{"compound": "amorphous SiBCN with 8% H (modelled as Si28B24N54C8H10)", "system": "reaction B-N + HF → B-F + H-N of one molecule with one B-N bond, at one 1.46 Å bond picked as typical, with the attacked B bonded to 3 N, and the leaving N to 1 B and 2 Si at angles of 81° and 83° to the bond, at the transition state", "method": "r2SCAN+rVV10", "remark": "the glass is a bond-switching model; the highest of 2 saddles; a higher saddle may lie on the way", "imaginary wavenumber ν̃‡ with the spectator glass atoms fixed [cm⁻¹]": 77, "B···N separation of the attacked centre and the leaving atom [Å]": 1.50, "distance of the molecule's fluorine atom from the attacked boron atom [Å]": 2.29, "interatomic distance between the reacting molecule's F and the migrating H [Å]": 1.06, "N···H distance (leaving atom to transferred atom) [Å]": 1.42}
{"compound": "amorphous SiCN:H with a hydrogen content of 39 at.% (simulation cell Si36N22C28H54)", "system": "reaction Si-N + H2 → Si-H + H-N of one molecule with one Si-N bond, at one 1.77 Å bond picked as typical, with the attacked Si bonded to 1 N and 3 C, and the leaving N to 3 Si at angles of 113° and 119° to the bond, at the transition state", "method": "r2SCAN+rVV10", "remark": "the glass is a bond-switching model; the highest of 2 saddles", "imaginary wavenumber ν̃‡ with the spectator glass atoms fixed [cm⁻¹]": 1065, "Si···N separation of the attacked centre and the leaving atom [Å]": 1.97, "internuclear distance r between the target silicon and the molecule's hydrogen atom that attacks it [Å]": 1.78, "H–H separation between the attacking and transferring atoms of the molecule [Å]": 1.23, "N···H distance (leaving atom to transferred atom) [Å]": 1.16}